Relaxed structures from a DFT study of N on Ge's site at the 90° Shockley partial in Ge (Fd-3m)

They can include metastable forms and reference structures, such as a clean host or a free molecule. Learned potentials proposed many of the starting structures, and made any amorphous part.

The defect in the dipole's cell (Ge575N, charge +1), relaxed in r2SCAN:
576
Lattice="19.6782 -19.7375 0.0104 21.9969 19.7375 -0.0297 0 0 16.0607" pbc="T T T"
Ge 20.505 -16.857 0.015
Ge 22.787 -16.018 0.013
Ge 15.734 -13.567 0.013
Ge 22.696 -13.559 0.01
Ge 18.052 -12.737 0.014
Ge 24.976 -12.692 0.007
Ge 10.987 -10.299 0.007
Ge 18.016 -10.269 0.01
Ge 24.953 -10.248 0.006
Ge 20.341 -9.447 0.008
Ge 20.373 -6.984 0.007
Ge 27.271 -6.985 -0.002
Ge 15.727 -6.16 0.001
Ge 22.698 -6.157 0.002
Ge 29.581 -6.191 0.019
Ge 8.609 -6.144 0.008
Ge 15.831 -3.69 0.002
Ge 22.803 -3.693 0.002
Ge 29.614 -3.745 0.027
Ge 3.83 -2.876 0.021
Ge 18.204 -2.878 0.001
Ge 18.52 -0.426 0.009
Ge 1.129 0.413 0.031
Ge 20.854 0.421 -0.011
Ge 35.527 2.812 0.004
Ge 7.675 2.919 -0.006
Ge 21.15 2.873 0.001
Ge 14.358 3.019 0.016
Ge 30.618 3.585 0.037
Ge 23.496 3.708 0.001
Ge 37.827 3.703 -0.004
Ge 16.66 3.763 0.003
Ge 30.648 6.088 0.012
Ge 16.723 6.198 0.006
Ge 23.613 6.166 0.007
Ge 32.996 6.932 -0.013
Ge 19.028 7.004 -0.003
Ge 25.953 6.973 0.004
Ge 25.984 9.44 0.005
Ge 19.06 9.45 -0.005
Ge 14.498 10.251 0.007
Ge 28.31 10.261 0.01
Ge 21.322 12.73 -0.015
Ge 28.287 12.739 -0.005
Ge 16.731 13.499 -0.02
Ge 23.623 13.564 -0.012
Ge 23.526 16.023 -0.014
Ge 3.495 -0.413 0.082
Ge 7.951 0.45 0.071
Ge 14.443 12.681 0.052
Ge 31.926 -2.989 0.156
Ge 13.925 0.641 0.275
Ge 32.488 -0.647 0.685
Ge 11.605 0.649 1.304
Ge 34.8 -0.639 1.724
Ge 11.044 3.002 1.841
Ge 12.194 -6.084 1.943
Ge 12.231 -3.578 1.875
Ge 24.337 0.414 1.938
Ge 8.72 7.07 1.937
Ge 17.045 -16.866 2.021
Ge 19.339 -16.02 2.024
Ge 19.233 -13.56 2.018
Ge 26.127 -13.524 1.999
Ge 14.501 -12.797 2.018
Ge 21.536 -12.732 2.015
Ge 14.485 -10.299 2.01
Ge 21.502 -10.272 2.011
Ge 28.398 -10.245 1.982
Ge 16.829 -9.463 2.019
Ge 30.723 -9.495 2.001
Ge 9.833 -9.438 2.025
Ge 23.807 -9.434 2.012
Ge 30.693 -7.076 2.009
Ge 16.87 -6.983 2.021
Ge 23.833 -6.98 2.011
Ge 9.839 -6.928 2.012
Ge 19.217 -6.169 2.017
Ge 26.141 -6.152 2.003
Ge 5.035 -3.687 2.034
Ge 19.325 -3.701 2.021
Ge 26.231 -3.692 2.005
Ge 35.233 -3.028 2.008
Ge 21.674 -2.871 2.009
Ge 28.549 -2.907 2.042
Ge 7.356 -2.826 2.043
Ge 14.676 -2.817 1.987
Ge 21.965 -0.415 1.99
Ge 28.806 -0.446 1.959
Ge 17.491 0.423 2.039
Ge 39.368 0.402 1.985
Ge 4.266 2.888 2.014
Ge 17.718 2.88 2.015
Ge 24.659 2.865 1.993
Ge 34.171 3.525 1.999
Ge 27.053 3.645 1.989
Ge 20.038 3.706 2.01
Ge 6.512 3.77 1.98
Ge 13.274 3.898 1.997
Ge 34.157 6.049 1.992
Ge 27.131 6.125 1.996
Ge 20.146 6.161 2.007
Ge 13.303 6.302 2.01
Ge 29.491 6.92 2.038
Ge 15.613 7.033 2.014
Ge 22.462 6.999 2.005
Ge 29.505 9.423 2.014
Ge 15.628 9.459 2.026
Ge 22.505 9.456 2.004
Ge 17.919 10.28 2.009
Ge 24.821 10.282 2.002
Ge 17.87 12.72 2.006
Ge 24.797 12.748 2
Ge 20.156 13.545 2
Ge 27.116 13.582 2.002
Ge 20.059 15.994 1.991
Ge 22.334 16.843 1.992
Ge 22.019 19.305 2.002
Ge 32.983 -6.287 2.102
Ge 15.177 -0.386 2.085
Ge 4.671 0.435 2.088
Ge 31.708 2.762 2.114
Ge 32.965 -3.863 2.163
Ge 7.085 -0.354 2.197
Ge 31.101 0.354 2.414
Ge 11.74 -0.357 3.608
Ge 35.767 0.342 3.828
Ge 11.129 -2.766 3.91
Ge 38.184 -0.458 3.942
Ge 27.664 0.385 3.94
Ge 9.889 3.855 3.863
Ge 9.876 6.279 3.922
Ge 20.514 -16.852 4.03
Ge 22.793 -16.01 4.031
Ge 15.726 -13.586 4.019
Ge 22.691 -13.558 4.023
Ge 18.046 -12.751 4.022
Ge 24.979 -12.727 4.016
Ge 10.985 -10.306 4.036
Ge 18.016 -10.283 4.02
Ge 24.945 -10.281 4.012
Ge 20.341 -9.458 4.019
Ge 27.239 -9.459 3.992
Ge 13.319 -9.43 4.014
Ge 20.375 -6.995 4.019
Ge 27.235 -7.03 4.007
Ge 13.344 -6.925 3.987
Ge 29.548 -6.305 4.011
Ge 22.695 -6.16 4.018
Ge 8.679 -6.057 4.031
Ge 15.708 -6.132 4.028
Ge 29.573 -3.9 4.024
Ge 36.342 -3.779 4.047
Ge 22.8 -3.7 4.015
Ge 15.785 -3.649 4.035
Ge 8.669 -3.535 4.023
Ge 3.801 -2.887 4.03
Ge 18.181 -2.863 4.03
Ge 25.119 -2.865 4.015
Ge 3.476 -0.423 4.036
Ge 25.343 -0.401 3.995
Ge 1.149 0.422 4.011
Ge 20.872 0.419 4.034
Ge 28.16 2.814 4.038
Ge 35.489 2.816 3.979
Ge 14.293 2.907 3.982
Ge 21.164 2.874 4.013
Ge 7.623 3.018 4.015
Ge 16.606 3.709 4.018
Ge 23.511 3.704 4
Ge 37.809 3.681 3.987
Ge 16.701 6.162 4.021
Ge 23.625 6.168 3.997
Ge 32.995 6.921 4.012
Ge 19.01 6.98 4.013
Ge 25.969 6.979 3.998
Ge 12.165 7.072 4.015
Ge 19.05 9.43 4.017
Ge 12.181 9.49 4.031
Ge 26.004 9.456 3.996
Ge 28.336 10.295 4.013
Ge 21.312 12.718 4.014
Ge 28.335 12.791 4.005
Ge 16.729 13.516 4.028
Ge 23.611 13.552 4.006
Ge 23.506 16.009 3.999
Ge 18.915 16.818 4.011
Ge 18.499 -0.41 4.086
Ge 14.034 0.445 4.064
Ge 30.642 6.079 4.082
Ge 14.506 10.241 4.057
Ge 21.345 10.268 4.056
Ge 14.459 12.661 4.081
Ge 31.804 -3.006 4.181
Ge 30.605 3.574 4.151
Ge 8.05 0.629 4.301
Ge 31.239 -0.653 4.718
Ge 10.36 0.64 5.344
Ge 28.918 -0.644 5.749
Ge 39.352 0.408 5.942
Ge 10.924 2.982 5.872
Ge 17.017 -16.865 6.031
Ge 19.321 -16.029 6.035
Ge 19.223 -13.568 6.034
Ge 26.124 -13.511 6.039
Ge 14.551 -12.744 6.027
Ge 21.528 -12.742 6.032
Ge 14.521 -10.265 6.014
Ge 21.493 -10.284 6.029
Ge 28.389 -10.255 5.998
Ge 23.799 -9.455 6.02
Ge 30.691 -9.46 6.035
Ge 16.856 -9.447 6.026
Ge 16.888 -6.977 6.023
Ge 23.817 -7.006 6.024
Ge 30.681 -7.04 6.044
Ge 9.833 -6.942 6.037
Ge 19.231 -6.164 6.026
Ge 26.122 -6.198 6.016
Ge 12.185 -6.094 6.012
Ge 26.182 -3.76 6.021
Ge 5.014 -3.711 6.027
Ge 19.341 -3.701 6.025
Ge 12.215 -3.59 5.987
Ge 28.487 -3.022 6.007
Ge 21.688 -2.866 6.025
Ge 35.173 -2.925 6.028
Ge 7.315 -2.825 6.019
Ge 34.895 -0.456 5.952
Ge 21.984 -0.409 6.038
Ge 24.309 0.458 6.031
Ge 4.271 2.899 6.028
Ge 17.705 2.873 6.028
Ge 24.619 2.927 6.044
Ge 13.235 3.743 5.999
Ge 20.036 3.7 6.018
Ge 27.004 3.69 6.024
Ge 34.315 3.66 6.024
Ge 6.521 3.791 6.044
Ge 34.229 6.137 6.014
Ge 13.27 6.189 6.007
Ge 20.144 6.16 6.022
Ge 27.113 6.155 6.016
Ge 8.732 7.049 5.955
Ge 15.579 6.988 6.029
Ge 22.47 6.979 6.005
Ge 24.825 10.263 6.004
Ge 17.879 12.682 6.027
Ge 24.787 12.731 6.011
Ge 20.172 13.492 6.047
Ge 27.103 13.56 6.01
Ge 20.077 15.972 6.033
Ge 22.34 16.849 6.007
Ge 22.037 19.316 5.981
Ge 9.805 -9.447 6.051
Ge 32.981 -6.268 6.088
Ge 32.956 -3.846 6.142
Ge 14.629 -2.816 6.069
Ge 6.803 -0.386 6.128
Ge 4.5 0.43 6.068
Ge 17.32 0.429 6.095
Ge 31.991 2.797 6.138
Ge 29.462 6.962 6.056
Ge 15.645 9.426 6.072
Ge 22.523 9.428 6.097
Ge 29.449 9.448 6.051
Ge 17.97 10.247 6.054
Ge 14.892 -0.348 6.203
Ge 32.615 0.384 6.433
Ge 10.225 -0.393 7.622
Ge 10.844 -2.806 7.919
Ge 27.948 0.346 7.851
Ge 36.042 0.377 7.924
Ge 9.888 3.84 7.911
Ge 20.505 -16.856 8.044
Ge 22.786 -16.017 8.043
Ge 15.735 -13.566 8.042
Ge 22.695 -13.558 8.039
Ge 18.053 -12.737 8.043
Ge 24.975 -12.692 8.037
Ge 10.997 -10.3 8.047
Ge 18.02 -10.269 8.039
Ge 24.95 -10.249 8.033
Ge 13.337 -9.456 8.024
Ge 20.344 -9.448 8.037
Ge 27.253 -9.429 8.008
Ge 13.374 -6.967 8.001
Ge 20.374 -6.985 8.038
Ge 27.269 -6.988 8.025
Ge 15.729 -6.159 8.033
Ge 22.699 -6.16 8.034
Ge 29.578 -6.19 8.047
Ge 8.602 -6.15 8.042
Ge 36.325 -3.799 8.012
Ge 8.519 -3.674 8.029
Ge 15.832 -3.688 8.033
Ge 22.805 -3.696 8.035
Ge 3.826 -2.881 8.05
Ge 18.205 -2.875 8.034
Ge 25.135 -2.867 8.025
Ge 18.521 -0.42 8.042
Ge 25.519 -0.419 7.96
Ge 38.346 -0.44 7.984
Ge 20.854 0.427 8.025
Ge 28.209 2.814 7.986
Ge 35.526 2.816 8.033
Ge 7.672 2.912 8.027
Ge 21.151 2.886 8.035
Ge 14.358 3.018 8.048
Ge 37.828 3.705 8.025
Ge 16.662 3.762 8.034
Ge 30.648 6.085 8.045
Ge 16.713 6.194 8.038
Ge 9.863 6.263 7.965
Ge 32.996 6.932 8.02
Ge 12.163 7.036 8.007
Ge 19.017 6.999 8.028
Ge 25.956 6.971 8.026
Ge 12.163 9.456 8.014
Ge 28.274 12.732 8.028
Ge 16.721 13.505 8.017
Ge 23.617 13.575 8.016
Ge 23.52 16.033 8.016
Ge 18.897 16.828 8.013
Ge 29.612 -3.745 8.056
Ge 3.493 -0.416 8.112
Ge 1.128 0.414 8.06
Ge 7.946 0.441 8.106
Ge 30.622 3.583 8.07
Ge 23.475 3.765 8.071
Ge 23.595 6.266 8.057
Ge 19.119 9.434 8.102
Ge 25.879 9.426 8.056
Ge 14.464 10.255 8.052
Ge 28.247 10.26 8.078
Ge 14.434 12.686 8.088
Ge 21.355 12.669 8.09
Ge 31.923 -2.986 8.184
Ge 13.924 0.641 8.305
Ge 21.501 10.166 8.286
Ge 32.486 -0.645 8.712
Ge 11.604 0.647 9.334
Ge 34.796 -0.633 9.753
Ge 12.233 -3.576 9.904
Ge 11.042 3 9.871
Ge 19.235 -13.558 10.048
Ge 26.125 -13.526 10.029
Ge 14.504 -12.797 10.048
Ge 21.538 -12.731 10.045
Ge 14.497 -10.299 10.04
Ge 21.504 -10.273 10.042
Ge 28.381 -10.246 10.013
Ge 16.838 -9.463 10.05
Ge 30.697 -9.494 10.032
Ge 23.808 -9.436 10.042
Ge 30.684 -7.075 10.039
Ge 23.835 -6.983 10.041
Ge 9.839 -6.929 10.042
Ge 19.22 -6.168 10.048
Ge 26.144 -6.162 10.033
Ge 12.195 -6.083 9.973
Ge 26.236 -3.706 10.036
Ge 35.223 -3.022 10.039
Ge 21.676 -2.871 10.04
Ge 14.681 -2.81 10.017
Ge 21.967 -0.414 10.021
Ge 28.809 -0.448 9.99
Ge 24.336 0.42 9.967
Ge 39.368 0.416 10.016
Ge 4.264 2.887 10.044
Ge 17.744 2.915 10.046
Ge 24.657 2.879 10.025
Ge 34.173 3.527 10.03
Ge 27.055 3.649 10.02
Ge 6.509 3.769 10.01
Ge 20.08 3.763 10.041
Ge 13.271 3.896 10.027
Ge 34.159 6.049 10.023
Ge 27.126 6.129 10.027
Ge 13.295 6.301 10.04
Ge 20.184 6.257 10.037
Ge 15.605 7.032 10.044
Ge 8.716 7.069 9.967
Ge 22.474 7.324 10.035
Ge 29.489 9.421 10.045
N 22.494 9.465 10.033
Ge 24.506 10.178 10.032
Ge 17.893 10.279 10.038
Ge 17.868 12.723 10.037
Ge 24.713 12.692 10.03
Ge 27.073 13.52 10.033
Ge 20.152 13.562 10.03
Ge 20.054 16.011 10.021
Ge 22.33 16.851 10.022
Ge 22.017 19.312 10.032
Ge 17.047 -16.856 10.052
Ge 19.341 -16.016 10.054
Ge 9.826 -9.438 10.055
Ge 16.873 -6.983 10.052
Ge 32.971 -6.281 10.133
Ge 5 -3.726 10.065
Ge 19.327 -3.7 10.051
Ge 7.332 -2.855 10.073
Ge 28.55 -2.909 10.072
Ge 15.186 -0.375 10.115
Ge 4.665 0.434 10.118
Ge 17.504 0.446 10.069
Ge 31.713 2.76 10.144
Ge 29.488 6.917 10.068
Ge 15.604 9.457 10.056
Ge 32.957 -3.858 10.193
Ge 7.07 -0.373 10.226
Ge 31.104 0.352 10.446
Ge 11.739 -0.359 11.637
Ge 21.491 10.158 11.779
Ge 11.125 -2.768 11.937
Ge 35.762 0.348 11.858
Ge 9.886 3.853 11.891
Ge 24.979 -12.727 12.047
Ge 24.942 -10.282 12.046
Ge 20.344 -9.459 12.05
Ge 27.235 -9.461 12.029
Ge 13.327 -9.43 12.038
Ge 20.376 -6.996 12.049
Ge 27.234 -7.033 12.04
Ge 13.347 -6.925 12.015
Ge 29.546 -6.306 12.043
Ge 22.697 -6.163 12.047
Ge 22.802 -3.704 12.044
Ge 25.122 -2.874 12.038
Ge 25.348 -0.414 12.014
Ge 38.178 -0.442 11.966
Ge 1.149 0.423 12.043
Ge 27.665 0.384 11.968
Ge 35.488 2.82 12.01
Ge 14.293 2.905 12.009
Ge 21.164 2.887 12.041
Ge 7.621 3.011 12.042
Ge 16.607 3.708 12.047
Ge 37.81 3.683 12.019
Ge 23.489 3.763 11.993
Ge 16.691 6.158 12.048
Ge 9.871 6.277 11.952
Ge 23.606 6.27 12.009
Ge 32.996 6.92 12.041
Ge 18.999 6.976 12.042
Ge 25.971 6.976 12.037
Ge 12.159 7.071 12.045
Ge 19.109 9.414 11.97
Ge 25.898 9.441 12.006
Ge 28.272 10.294 12.006
Ge 21.345 12.66 11.969
Ge 28.322 12.784 12.032
Ge 23.606 13.564 12.039
Ge 23.5 16.019 12.031
Ge 18.903 16.841 12.029
Ge 20.514 -16.851 12.062
Ge 22.792 -16.009 12.062
Ge 15.727 -13.585 12.051
Ge 22.691 -13.558 12.054
Ge 18.048 -12.751 12.053
Ge 10.995 -10.307 12.056
Ge 18.02 -10.284 12.051
Ge 8.672 -6.062 12.057
Ge 15.711 -6.13 12.056
Ge 29.572 -3.901 12.056
Ge 36.336 -3.775 12.072
Ge 15.787 -3.646 12.064
Ge 8.661 -3.54 12.051
Ge 3.797 -2.89 12.063
Ge 18.182 -2.859 12.058
Ge 3.474 -0.424 12.066
Ge 18.5 -0.403 12.115
Ge 14.034 0.444 12.093
Ge 20.872 0.426 12.059
Ge 28.164 2.815 12.066
Ge 30.643 6.077 12.111
Ge 12.157 9.489 12.054
Ge 14.472 10.244 12.073
Ge 14.451 12.665 12.105
Ge 16.72 13.521 12.052
Ge 31.801 -3.005 12.214
Ge 30.61 3.572 12.179
Ge 8.047 0.62 12.327
Ge 31.239 -0.652 12.75
Ge 10.359 0.638 13.371
Ge 28.918 -0.643 13.778
Ge 10.923 2.981 13.899
Ge 14.521 -10.265 14.043
Ge 28.389 -10.255 14.033
Ge 26.122 -6.198 14.049
Ge 12.185 -6.093 14.037
Ge 12.216 -3.589 14.014
Ge 28.487 -3.021 14.038
Ge 21.688 -2.865 14.05
Ge 7.315 -2.825 14.05
Ge 34.895 -0.457 13.982
Ge 39.351 0.408 13.971
Ge 24.309 0.46 14.028
Ge 24.619 2.928 14.029
Ge 13.235 3.742 14.026
Ge 27.005 3.691 14.047
Ge 34.229 6.137 14.044
Ge 13.269 6.188 14.035
Ge 20.144 6.161 14.048
Ge 8.732 7.049 13.987
Ge 15.645 9.425 14.049
Ge 22.521 9.43 13.964
Ge 29.45 9.449 14.039
Ge 17.97 10.247 14.015
Ge 17.879 12.682 14.036
Ge 24.787 12.731 14.039
Ge 20.172 13.492 14.011
Ge 27.103 13.56 14.042
Ge 20.077 15.972 14.016
Ge 22.34 16.85 14.04
Ge 22.037 19.317 14.012
Ge 17.017 -16.866 14.063
Ge 19.32 -16.029 14.067
Ge 19.223 -13.568 14.065
Ge 26.124 -13.511 14.069
Ge 14.551 -12.744 14.058
Ge 21.528 -12.742 14.063
Ge 21.493 -10.284 14.062
Ge 23.799 -9.455 14.054
Ge 30.691 -9.46 14.069
Ge 9.805 -9.447 14.052
Ge 16.856 -9.447 14.055
Ge 16.888 -6.976 14.052
Ge 23.817 -7.007 14.056
Ge 30.682 -7.04 14.076
Ge 9.833 -6.942 14.061
Ge 32.982 -6.268 14.119
Ge 19.231 -6.164 14.054
Ge 26.182 -3.76 14.051
Ge 5.014 -3.711 14.059
Ge 19.341 -3.7 14.052
Ge 35.173 -2.925 14.058
Ge 14.63 -2.816 14.097
Ge 21.984 -0.409 14.061
Ge 4.501 0.431 14.098
Ge 17.32 0.429 14.126
Ge 4.271 2.899 14.058
Ge 17.704 2.874 14.059
Ge 20.035 3.701 14.05
Ge 34.315 3.66 14.056
Ge 6.522 3.791 14.071
Ge 27.113 6.155 14.057
Ge 15.579 6.987 14.058
Ge 22.469 6.982 14.056
Ge 29.461 6.963 14.081
Ge 24.824 10.263 14.055
Ge 32.956 -3.847 14.173
Ge 6.803 -0.386 14.16
Ge 14.892 -0.347 14.233
Ge 31.991 2.796 14.169
Ge 32.616 0.383 14.466
Ge 10.229 -0.39 15.65
Ge 10.849 -2.803 15.946
Ge 27.946 0.347 15.879
Ge 9.892 3.843 15.941
Ge 13.329 -9.456 16.048
Ge 27.257 -9.427 16.043
Ge 13.37 -6.967 16.029
Ge 36.33 -3.804 16.037
Ge 25.131 -2.857 16.048
Ge 38.351 -0.457 16.009
Ge 25.513 -0.406 15.978
Ge 36.047 0.37 15.954
Ge 28.205 2.813 16.014
Ge 9.868 6.265 15.995
Ge 12.169 7.036 16.038
Ge 12.187 9.456 16.037
Ge 21.355 10.281 16.011
Ge 18.909 16.803 16.031
Ge 8.526 -3.668 16.058
